First-principles data

formula & space group & theory & theoretical band gap E$_g$ [eV] \\
\hline
KMo$_2$O$_4$ & P$\bar{1}$ & HSE06 & 1.06 \\
ZrTi$_3$O$_8$ & P2/c & HSE06 & 4.64 \\